Calculated properties

dried a-SiO2 slab with a free OH coverage of 1.4 nm⁻² and strained Si exposed at the surface, O atom (in C4H10O3P; bonded to P; accepting an H bond from O) of reacted BuPO3H2 (split into C4H10O3P (on Si) and H (on O)), coverage 0.69 per nm² by r²SCAN+rVV10 (remark: one small patch, and a learned potential made the glass; the surface is metastable, as it has a lower form; other products may be lower) -> O–P bond length 1.48 Å, length of the hydrogen bond accepted from oxygen, measured between H and the acceptor 1.77 Å, height above the topmost non-hydrogen atom of the adsorbate-free surface 1.0 Å